crystal, space group, functional, remark, structural energy difference relative to the P-62m form [meV atom⁻¹]
sodium peroxide (NaO), "Pm-3m, cubic", PBEsol+D3(BJ), doubtful: it includes the strain energy of another functional's geometry, 467.0